r2SCAN+rVV10 predicts that the reaction OMe* + SiMe3(NMe2) → NMe2* + SiMe3(OMe) (SiMe3(NMe2) = (dimethylamino)trimethylsilane) on α-cristobalite SiO2(101) with 4.9 OCH3 per nm² (1.63 nm² cell) has a Bader charge on the reacting O atom in the transition state of -1.44 e and a Bader charge on the reacting N atom in the transition state of -1.44 e.